ZrCoNiZn (I-4m2) by PBEsol => calculated band gap 0.00 eV
NiAuSn2 (100) (Pmmn), 7.7 Å thick film by r2SCAN => vacuum work function 4.46 eV
MgSc2Ni (110) (P4/mmm), 9.0 Å thick film by r2SCAN+rVV10 => density of states N(E) averaged over approximately EF ± 0.2 eV 0.907 states/eV per atom
V3FeGaSe8 (R3m), neutral Fe-on-V antisite, 26-atom cell, from the pure elements by PBEsol => formation enthalpy 1.21 eV